Q: What does r²SCAN shifted to the HSE06 gap with spin–orbit coupling give for BiF$_7$Ge [#4]?
A: The refractive index at long wavelengths is 1.61, the electronic permittivity is 2.58, the refractive index at 589 nm is 1.63, the birefringence at long wavelengths is 0.021, the birefringence at 589 nm is 0.022 and the Abbe number is 40.

Task: estimate the r²SCAN+rVV10 shifted to the HSE06 gap result for La6FeBr10 [P41].
Answer: refractive index at long wavelengths 2.62, electronic permittivity 6.88, refractive index at 589 nm 2.76, birefringence at long wavelengths 0.027, birefringence at 589 nm 0.182 and onset of direct absorption at 1 per μm 1.31 eV

Task: estimate the r²SCAN+rVV10 shifted to the HSE06 gap result for C$_7$H$_{16}$N$_2$O$_4$S [#2].
Answer: refractive index at long wavelengths 1.61, electronic permittivity 2.59, refractive index at 589 nm 1.62, birefringence at long wavelengths 0.030, birefringence at 589 nm 0.029 and Abbe number 68

Q: What does r²SCAN+U shifted to the HSE06 gap give for MgVO3 [Cmcm]?
A: The refractive index at long wavelengths is 1.77, the electronic permittivity is 3.14, the refractive index at 589 nm is 1.80, the birefringence at long wavelengths is 0.186, the birefringence at 589 nm is 0.200 and the Abbe number is 33.

Task: estimate the r²SCAN shifted to the HSE06 gap result for HLuPo [#187].
Answer: refractive index at long wavelengths 3.24, electronic permittivity 10.5, refractive index at 589 nm 3.71, birefringence at long wavelengths 0.217, birefringence at 589 nm 0.236 and onset of direct absorption at 1 per μm 2.26 eV

Task: estimate the r²SCAN+U shifted to the HSE06 gap result for MnO$_6$OsSb$_2$ [#14].
Answer: refractive index at long wavelengths 2.62, electronic permittivity 6.85, refractive index at 589 nm 2.60, birefringence at long wavelengths 0.151, birefringence at 589 nm 0.110 and onset of direct absorption at 1 per μm 1.63 eV

As measured, PbSe (Fm-3m) has a refractive index of 4.59 (at 3000 nm, 298 K, reflection coefficient) and an electronic permittivity of 22.9 (298 K).
Task: estimate the r²SCAN+rVV10 shifted to the HSE06 gap result for rock-salt PbSe [Fm-3m].
Answer: refractive index at long wavelengths 4.10, electronic permittivity 16.8, refractive index at 589 nm 5.34, onset of direct absorption at 1 per μm 0.94 eV, theoretical onset above band gap 0.22 eV and onset of direct absorption at 10 per μm 1.77 eV

Q: What does r²SCAN+rVV10 shifted to the HSE06 gap give for MoS$_4$W [#164]?
A: The refractive index at long wavelengths is 3.39, the electronic permittivity is 11.5, the refractive index at 589 nm is 4.21, the birefringence at long wavelengths is 0.756, the birefringence at 589 nm is 1.606 and the onset of direct absorption at 1 per μm is 2.10 eV.

Task: estimate the r²SCAN+U shifted to the HSE06 gap result for NiAlW2O8 [P1].
Answer: refractive index at long wavelengths 2.41, electronic permittivity 5.79, refractive index at 589 nm 2.36, birefringence at long wavelengths 0.111, birefringence at 589 nm 0.245 and onset of direct absorption at 1 per μm 1.35 eV

Q: What does r²SCAN+rVV10 shifted to the HSE06 gap give for BiBr$_6$RbTl [#149]?
A: The refractive index at long wavelengths is 2.20, the electronic permittivity is 4.84, the refractive index at 589 nm is 2.27, the birefringence at long wavelengths is 0.104, the birefringence at 589 nm is 0.058 and the onset of direct absorption at 1 per μm is 0.87 eV.

Task: estimate the r²SCAN shifted to the HSE06 gap result for Al$_2$BiLaO$_6$ [#44].
Answer: refractive index at long wavelengths 2.16, electronic permittivity 4.66, refractive index at 589 nm 2.21, birefringence at long wavelengths 0.025, birefringence at 589 nm 0.029 and Abbe number 32

Q: What does r²SCAN+rVV10 shifted to the HSE06 gap give for Mo$_2$Se$_2$Te$_4$W [#187]?
A: The refractive index at long wavelengths is 3.72, the electronic permittivity is 13.8, the refractive index at 589 nm is 4.47, the birefringence at long wavelengths is 0.855, the birefringence at 589 nm is 1.290 and the onset of direct absorption at 1 per μm is 1.49 eV.

Q: What does r²SCAN+U shifted to the HSE06 gap give for Cu$_3$MnO$_{14}$V$_4$ [#1]?
A: The refractive index at long wavelengths is 2.20, the electronic permittivity is 4.82, the refractive index at 589 nm is 3.01, the birefringence at long wavelengths is 0.316, the birefringence at 589 nm is 1.590 and the onset of direct absorption at 1 per μm is 2.11 eV.

Q: What does r²SCAN+rVV10 shifted to the HSE06 gap give for YPoBr [Pmmn]?
A: The refractive index at long wavelengths is 2.53, the electronic permittivity is 6.38, the refractive index at 589 nm is 2.90, the birefringence at long wavelengths is 0.406, the birefringence at 589 nm is 0.749 and the onset of direct absorption at 1 per μm is 2.37 eV.

Task: estimate the r²SCAN shifted to the HSE06 gap result for potassium hexafluorogallate [#14].
Answer: refractive index at long wavelengths 1.40, electronic permittivity 1.96, refractive index at 589 nm 1.40, birefringence at long wavelengths 0.001, birefringence at 589 nm 0.001 and Abbe number 110

Q: What does r²SCAN+rVV10 shifted to the HSE06 gap give for C$_{21}$H$_{14}$ClNO [#2]?
A: The refractive index at long wavelengths is 1.89, the electronic permittivity is 3.59, the refractive index at 589 nm is 1.99, the birefringence at long wavelengths is 0.452, the birefringence at 589 nm is 0.574 and the Abbe number is 11.